Computed values

We ran r²SCAN+rVV10 on a $\mathrm{Sb_{Mo}}$ center (next to 6 S) in Mo$_3$CrS$_4$Se$_4$ in P3m1 (1 in 9) and found that its substitution energy is 5.1 eV.
We ran r²SCAN on Ta$_3$Nb$_4$VC$_5$N$_3$ in Cm and found that its volume is 11 Å³/atom.
We ran GGA-PBEsol on Hf$_4$Zr$_3$Al in P$\bar{6}$m2 and found that its density of states within about 0.4 eV of the Fermi level is 0.906 states/eV per atom and its energy of mixing from HfZr and HfAl in the P-6m2 structure is -33.77 meV/atom.
We ran GGA-PBEsol on a neutral Al vacancy (site 1 of 6) in Al6N5P in Cm (36-atom cell, from the pure elements) (remark: doubtful: it includes the strain energy of another functional's geometry) and found that its formation energy is 1.6 eV.
We ran GGA-PBE on a (010) film of CdHg2Te3 (about 14 Å thick ({110} on the underlying cubic axes), with S for the outermost Te) and found that its ionization energy is 5.2 eV.
When Mg$_2$SnSiO$_6$ in Cc is calculated with SevenNet-l3i5 (machine-learned potential), the volume is 12 Å³/atom.
When Fe$_2$CoPd(110) surface in P4/mmm (7.8 Å film) is calculated with GGA-PBE, the density of states within about 0.2 eV of the Fermi level is 0.931 states/eV per atom and the largest spin moment on one atom is 2.993 μB.
In experiments on SiO2 (amorphous), the electron affinity is 0.9 eV (298 K). We ran HSE06@PBE on the (110) surface plane of orthorhombic tridymite (SiO$_2$) in C222$_1$ (13.1 Å film) and found that its electron affinity is 4.1 eV.
When Y$_2$Re$_4$Si$_2$BC in C2/m is calculated with GGA-PBE, the volume is 16 Å³/atom.
When the (110) surface of ZrTiO4 in Pmc21 (3.6 Å film) is calculated with GGA-PBEsol, the mean distance to the nearest neighbour is 1.869 Å, the distance between the film's outermost nuclei is 2.510 Å and the shortest distance between two atoms is 1.826 Å.
We ran GGA-PBEsol on a $\mathrm{V_{Zn}}^{0}$ center in ordered Mg$_{0.75}$Zn$_{0.25}$O in Pm$\bar{3}$m (32-atom cell, from the pure elements) and found that its formation energy is 3.9 eV.
When Li$_2$CuO$_2$(010) surface in Immm (3.7 Å film) is calculated with GGA-PBE, the mean distance to the nearest neighbour is 1.881 Å, the distance between the film's outermost nuclei is 1.834 Å and the shortest distance between two atoms is 1.857 Å.
We ran GGA-PBE on HfZrTi$_2$O$_8$ in Imm2 (remark: doubtful: the cell and its end members may not have kept one structure) and found that its energy of mixing from ZrTiO4 and HfTiO4 in the I41md structure is 0.383 meV/atom.
When a $\mathrm{V_{Mg}}^{0}$ center (4-fold site) in Mg$_2$PCl in P3m1 (36-atom cell, from the pure elements) is calculated with PBE+D3 (remark: doubtful: it includes the strain energy of another functional's geometry), the formation energy is 3.4 eV.
When TiSi(010) surface in Cmmm (4.1 Å film) is calculated with GGA-PBE (remark: doubtful: it includes the strain energy of another functional's geometry), the surface energy is 1.0 J/m2.
We ran PET-MAD-S 1.6+D3(BJ) (machine-learned potential) on ordered Na$_{0.5}$Li$_{0.5}$H in P4/mmm and found that its volume is 11 Å³/atom.
In experiments on BiVO4 (pucherite, Pbcn), the density is 6.57 g/cm³. We ran GGA-PBEsol on BiVO$_4$ in P4/nbm and found that its lattice constant a is 5.586 Å, its lattice constant c is 4.796 Å, its density is 7.189 g/cm³, its mean distance to the nearest neighbour is 1.851 Å and its shortest distance between two atoms is 1.732 Å.
When a film, in (101) orientation, of Co$_2$B (about 8 Å thick) is calculated with WC, the density of states within about 0.2 eV of the Fermi level is 1.191 states/eV per atom, the spin polarisation near the Fermi level is -56.64 % and the largest spin moment on one atom is 1.219 μB.
We ran PET-OMAD-S (machine-learned potential) on NaScZn$_4$N$_4$ in P2/m (remark: without LO-TO splitting) and found that its highest zone-center phonon frequency is 581 cm-1.
When 3C-SiC(110) surface in F$\bar{4}$3m (12.3 Å film, hydrogen-capped) is calculated with PBEsol+D3, the electron affinity is 3.4 eV.
We ran r²SCAN on W$_2$MoSi$_6$(100) surface in C2/m (7.8 Å film) and found that its surface energy is 2.6 J/m2.
We ran MACE-MPA-0 (machine-learned potential) on Cu$_2$As(100) surface in P4/nmm (5.6 Å film) and found that its surface energy is 0.7 J/m2.
We ran GGA-PBEsol on a film, in (100) orientation, of YPO$_4$ (about 10 Å thick, with Se for the outermost O) and found that its mean distance to the nearest neighbour is 1.743 Å, its height between the outermost atoms is 10.81 Å and its distance from a replaced site to the nearest atom of the rest of the film is 2.141 Å.
We ran r²SCAN on a $\mathrm{Si_{Al}}$ center (site 2 of 3) in ordered Ga$_{0.5}$Al$_{0.5}$N in P3m1 (1 in 12) and found that its calculated widest gap near the Fermi level is 2.793 eV and its calculated gap between filled and empty levels is 0.000 eV.
When LiMgAs(110) surface in F$\bar{4}$3m (6.6 Å film) is calculated with r²SCAN, the ionization energy is 4.7 eV.
We ran GFN1-xTB (tight binding) on NaLiAg$_6$I$_8$ in F$\bar{4}$3m and found that its hole mass (harmonic mean over directions) is 0.727 m_e, its shear modulus (Hill average) is 7.85 GPa, its Young's modulus (Hill average) is 21.93 GPa, its highest zone-centre vibration of the computed cell is 324.3 cm⁻¹ and its energy of mixing from LiAg3I4 and NaAg3I4 in the P-43m structure is 2.438 meV/atom.
We ran GGA-PBEsol on Zr$_2$Ti$_3$MoN$_6$ in Cm and found that its density of states within about 0.4 eV of the Fermi level is 0.415 states/eV per atom.
We ran rSCAN on Al5GaP3As3 in P31m (remark: doubtful: it includes the strain energy of another functional's geometry) and found that its formation energy is -0.7 eV/atom.
When the (010) surface of HfZrSi2 in Pmc21 (10.6 Å film) is calculated with GGA-PBE, the surface energy is 2.3 J/m2.
When Ti$_3$Al$_2$N$_5$ in C2/m is calculated with DFT-LDA, the density of states within about 0.4 eV of the Fermi level is 0.326 states/eV per atom.
We ran revPBE on ScInO3 in R3c and found that its mean electron effective mass is 0.40 m_e.
When NbAs$_2$(110) surface in C2/m (9.3 Å film) is calculated with GGA-PBEsol, the surface energy is 1.5 J/m2.